Calculations on SiCl4 (C2/c) with HSE06+D3 (remark: doubtful: two programs disagree under rev-vdW-DF2) yield a unit-cell parameter b of 5.579 angstrom and a lattice parameter c of 10.89 angstrom.